First-principles data

formula; symmetry; case; method; remark; result
SiO₂ on Si₀.₅Ge₀.₅(001) biaxially strained to the Si lattice constant; -; "Si atom (bonded to 1 N at 1.63 Å, 2 O at 1.65 to 1.67 Å and 1 Si at 2.29 Å; bonded to the added N; 0.2 Å into the Si0.5Ge0.5 from the interface) at an O vacancy with added N (charge -1; 0.1 Å into the Si0.5Ge0.5 from the interface) in a stack"; PBEsol ΔSCF on HSE06 geometries; "atoms' shifts narrowly missed their lab check; one small model of the interface; the alloy is an ordered stand-in; includes a wider rearrangement of the stack; atoms move off their sites; the frozen core made Si's shifts 12% too large in test molecules"; "core-level Si 2p binding-energy shift (relative to the same atom without the defect) -0.40 eV; initial-state part of the Si 2p shift (relative to the same atom without the defect) -0.73 eV; final-state (screening) part of the Si 2p shift (relative to the same atom without the defect) 0.33 eV"
the reaction Ru(cyclo[C(CH(CH2)(CH3))CHCHC(CH3)CHCH])(chd)* → Ru(chd)* + cyclo[C(CH(CH2)(CH3))CHCHC(CH3)CHCH]* on Ru(10-15); -; chd: 1,3-cyclohexadiene; harmonic transition-state theory on r²SCAN+rVV10//rev-vdW-DF2; "the same calculation in rev-vdW-DF2 missed its lab check on barriers; the barrier may be too low, as DFT didn't follow the whole path"; "log10 of the forward rate constant in s⁻¹ (200 °C) 11.7; log10 of the forward rate constant in s⁻¹ (300 °C) 11.9; log10 of the forward rate constant in s⁻¹ (400 °C) 12.1; log10 of the backward rate constant in s⁻¹ (300 °C, per site at unit coverages) 1.5"
dissociative ionization of gaseous GeH(CF₃) by electron impact to give GeH + CF₃⁺ + 2 e⁻; -; -; PBE0-D3(BJ)//ωB97X-D3(BJ); not checked against measurements; thermochemical threshold energy at 0 K 11.64 eV
CsCl-type NiAl bicrystal with W-for-Al substitution at its Σ5 (310)[001] symmetric tilt boundary; -; boundary loaded with 3.86 solute atoms per nm²; PBEsol + Landauer transport; "the same calculation in r2SCAN missed its lab check on pure metals' clean boundaries; the solute changed the boundary's structure; may not be converged"; "specific resistance added to the clean boundary's 0.352 fΩ m²; specific resistance 0.908 fΩ m²; mean electron reflection probability 47.7 %; Landauer conductance per area 0.5256 ×10¹⁵ S/m²"
α-GeTe; R3m; interstitial Na; r²SCAN+rVV10 with HSE06 band edges; "a lower state may be missing; the carriers may be the host's own; a further charge may be stable; this method missed its lab check"; only stable charge 1 e
the gas-phase dissociative electron attachment e⁻ + BMe2(CH2tBu) → BMe2⁻ + CH2tBu; -; -; r²SCAN-D4//ωB97X-D3(BJ); not checked against measurements; thermochemical threshold energy at 0 K 4.02 eV
CHCHO* dissociation to CHCO* + H* at the (110) surface of tungsten; -; -; RPBE//rev-vdW-DF2; not checked against measurements; reaction energy (each species adsorbed separately) -0.69 eV
HfO2; Pca21; Ca on Hf's site, with the pure elements as reservoirs; r²SCAN with HSE06 band edges; not checked against measurements; "formation energy with Fermi level in mid gap 2.88 eV; most stable charge with Fermi level in mid gap -2 e"
gas-phase reaction Pb(NH2)4 → Pb(NH2)3 + NH2; -; -; r²SCAN-D4//PBE0-D3(BJ); not checked against measurements; bond dissociation enthalpy at 298 K 161.9 kJ/mol
[Ru(CH₂N₅)(H₂O)₅]⁺ cation in water; -; "octahedral, singlet, ligand bound by 1 ring N; ligand, in any protonation state: 5-aminotetrazolate"; B3LYP-D4/C-PCM with no outer waters; -; "bond length from Ru to the ligand's ring N 1.992 Å; shortest bond length from Ru to water 2.135 Å; longest bond length from Ru to water 2.196 Å"
amorphous form of InGaZnO₄; -; "O atom (bonded to 1 In, 1 Ga and 1 Zn; 2.59 Å from the defect) at an O vacancy (charge +2; the missing O was bonded to 1 Ga and 2 Zn; nearest metals Zn at 1.9 Å, Ga at 2.1 Å, Zn at 2.6 Å, Zn at 2.8 Å and Zn at 3.3 Å)"; DFT (r2SCAN); "such values missed their lab check; a learned potential made the glass"; "quadrupole coupling C_Q of ¹⁷O 3.85 MHz; field-gradient asymmetry η 0.74"
gas-phase reaction Ag(hfac)(PMe3) → Ag(hfac) + PMe3; -; hfac: hexafluoroacetylacetonato; a collision-limit estimate on ωB97M(2)//PBE0-D3(BJ); not checked against measurements; "log10 of an upper bound on the high-pressure rate constant in s⁻¹ (200 °C) -1.1; log10 of an upper bound on the high-pressure rate constant in s⁻¹ (300 °C) 2.2; log10 of an upper bound on the high-pressure rate constant in s⁻¹ (400 °C) 4.6"
cubic Y₂O₃; Ia-3; Bᵢ; DFT (r2SCAN); this charge state isn't settled; "Bader charge of the B atom (defect charge +3) 2.39 e; Bader charge of the B atom (defect charge +1) 1.00 e; Bader charge of the B atom (defect charge 0) 0.50 e; Bader charge of the B atom (defect charge -1) 0.01 e"
Ge–Ge bond scission by aqueous HF₂⁻ in GeH(SiH₃)₂-GeH₃ (SiGe cluster model); -; 3 more waters included explicitly, 1 mol dm⁻³ etchant, proceeds directly with no adduct; LC-ωPBE-D3(BJ)/SMD//B3LYP-D4; "this method missed its lab check; ωB97M-V's barriers for Ge and SiGe are far above those from measured etch rates"; "Gibbs energy barrier at 25 °C (largest rise from the reactants or any minimum reached first) 183.3 kJ/mol; log10 of the Eyring rate per bond in s⁻¹ (25 °C, 1 mol/L of etchant) -19.3"
OH-terminated α-cristobalite SiO₂(101), 4.9 single SiOH/nm²; -; "reaction O-Hf(NEtMe)3* + AcOH → O-Hf(NEtMe)2(OAc)* + HNEtMe (co-reactant's ligand exchange; following O-H* + Hf(NEtMe)4 → O-Hf(NEtMe)3* + HNEtMe; the grafted Hf is bonded to one O and one OH of the surface), cell cross-section 1.63 nm² parallel to the surface"; r²SCAN+rVV10; -; zero-point correction to the adsorption energy before reaction 0.03 eV
InAs (F-43m) with Ge on 1.56% of the As sites (2.8×10²⁰ cm⁻³); -; periodic array of neutral dopants, at the undoped r2SCAN+rVV10 lattice, no spin-orbit coupling; LAK on r²SCAN geometries; not checked against measurements; "shift on doping of the lowest level into which the valence band edge splits -0.304 eV; spectral weight of the lowest level into which the valence band edge splits 11 %; shift on doping of the second-lowest level into which the valence band edge splits 0.084 eV; spectral weight of the second-lowest level into which the valence band edge splits 88 %"